First-principles data

PuO [R-3m] by TM (remark: doubtful) → electronic DOS in a window of about ±0.4 eV centered on the Fermi energy 1.096 states/eV per atom
Ta<sub>2</sub>TiGe<sub>3</sub>C<sub>6</sub> [P3m1] by r²SCAN → unit-cell edge length a 3.289 angstrom, c lattice constant 16.58 angstrom, density 7.482 g/cm^3, average nearest-neighbor distance ⟨d<sub>NN</sub>⟩ 2.014 angstrom
β-InSe [P63/mmc], +1% biaxial strain in the (0001) plane by SevenNet-l3i5+D3(BJ) (machine-learned potential) → cell volume per atom 30.3 Å³ per atom
AuAl<sub>8</sub> [I4/mmm] by r²SCAN-L → calculated VBM–CBM gap 0.00 eV
L21 Cu<sub>2</sub>MnSn, collinear uudd ordering by GGA-PBEsol → highest spin moment of any atom 3.491 Bohr magnetons, electronic DOS in a window of about ±0.4 eV centered on the Fermi energy 0.485 states/eV per atom; vs experiment: Cu2MnSn (Heusler, Fm-3m): ordered moment = 4.1 μB (for Mn)
Sc<sub>6</sub>CN<sub>2</sub> [C2/m] by BLYP (remark: doubtful: it includes the strain energy of another functional's geometry) → formation energy per atom -1.07 eV per atom
Na<sub>2</sub>AlNiO<sub>4</sub> [P2/m] by r²SCAN (remark: not the ground state) → cell volume per atom 9.5 Å³ per atom
VWMnGe [F-43m] by MACE-MPA-0 (machine-learned potential) (remark: not the ground state) → bulk modulus B 150 GPa